r2SCAN on HSE06 geometries run on m-O2Zr, interstitial O (O_i), charge +1, spin 1/2, about C1 symmetry, nucleus: Zr with 8 O at 2.10 to 2.30 Å, 2.19 Å from the atom with the most spin (remark: this charge is never the stable one; the sign means little, as η is near 1) finished: ⁹¹Zr quadrupole coupling constant CQ = 32.7 MHz